* hafnium manganese phosphide HfMn4P2 (space group P4_2/mnm): r2SCAN average volume per atom 12.9 Å³/atom
* potassium zinc arsenide KZnAs (space group P-6m2): HSE06 calculated minimum direct band gap 1.25 eV
* FeSbF8 (space group C2/m): r2SCAN max. atomic moment 3.79 Bohr magnetons, μ_0M 0.00 T, energy of the lowest non-ferromagnetic order relative to the ferromagnetic state -3 meV per magnetic atom
* Cs3LiBS4 (space group P-1): PBE average volume per atom 33.7 Å³/atom
* strontium tantalum oxynitride (space group Ima2): r2SCAN mass per unit volume 7.88 g/cm^3, ΔE vs. competing phases -33 meV per atom, cohesive energy of the solid 6.72 eV/atom
* lithium iron chromium selenide LiFeCr4Se8 (space group F-43m): r2SCAN energy separation between spin-up and spin-down conduction band minima 1.18 eV
* Li10Ge5IrO18 (space group C2): r2SCAN heat of formation -1.93 eV/atom
* half-Heusler TiPdGe: r2SCAN net magnetic moment μ 0.00 μB per atom